Task: estimate the PET-OMat-S (machine-learned potential) result for Mg₂GeSiSb₄ (space group I4̄).
Answer: lowest optical phonon at the zone centre (negative if imaginary) 41.80 cm⁻¹